crystal	symmetry	system	theory	result
Zr5Al2C3	C2/m	Hf(Zr) center (site 3 of 3), 1-in-15 replacement	PBEsol	substitution energy -0.03 eV
Ba2FeNbO6 (barium iron niobate)	P4/mmm	N(O) center (next to 2 Nb), with 16.7% nitrogen	PBEsol	density of states within about 0.4 eV of the Fermi level 0.309 states/eV per atom; spin polarisation near the Fermi level -23.33 %; net spin moment of the cell 3.427 μB; largest spin moment on one atom 2.831 μB